Simulation summary

Within r2SCAN meta-GGA, an In atom (neighbours O at 2.01, 2.13, 2.25, 2.49 and 2.58 Å; nearest metal Ga at 3.13 Å; 2.06 Å from the defect) with the most spin in its sphere at an O vacancy (charge +1; the missing O was bonded to 3 In and 1 Zn; nearest metals In at 2.1 Å, In at 2.3 Å, In at 2.4 Å, Zn at 2.4 Å and Zn at 3.0 Å) in amorphous InGaZnO4 (a-InGaZnO4) (remark: not checked against measurements; a learned potential made the glass; it may ionize in a larger cell; this method's Ga and In couplings were 30 to 70% too small in two measured radicals; the isotropic part lacks core polarization; this form is never the stable one in HSE06) is found to have a Fermi contact term for ¹¹⁵In of 3158 MHz, a ¹¹⁵In HFCC (smallest-magnitude principal component) of 3100 MHz, a principal value of A(¹¹⁵In) with the second-largest magnitude of 3104 MHz and a ¹¹⁵In hyperfine interaction along the principal axis of strongest coupling of 3269 MHz.